InGaZnO4, recoiling O atom, layered, Ga/Zn-ordered structure, axes b < a < c, bonded to 1 Ga and 3 In, 182-atom cell at 0 K, kicked along [-0.05 1 0.05], 39° from pointing at a bonded neighbour, on a line that passes 0.5 Å from the O atom 3.3 Å ahead | r2SCAN molecular dynamics (remark: may be off, as a trajectory didn't conserve energy well) | farthest excursion of the struck atom (after a recoil of 15.7 eV) 4.33 Å
disilicon dinitride oxide, knocked-on nitrogen atom, sinoite, lattice axes ordered c < b < a, site with 3 bonds to Si, 200-atom cell, 0 K, primary knock-on directed roughly 3° off [100], 59° from the nearest bond direction, line passing 1.1 Å from the O atom 2.5 Å ahead | r2SCAN molecular dynamics | farthest excursion of the struck atom (after a recoil of 11.9 eV) 1.65 Å | farthest excursion of the struck atom (after a recoil of 14.3 eV) 1.93 Å | farthest excursion of the struck atom (after a recoil of 17.2 eV) 3.32 Å | farthest excursion of the struck atom (after a recoil of 18.8 eV) 5.00 Å | farthest excursion of the struck atom (after a recoil of 20.6 eV) 5.32 Å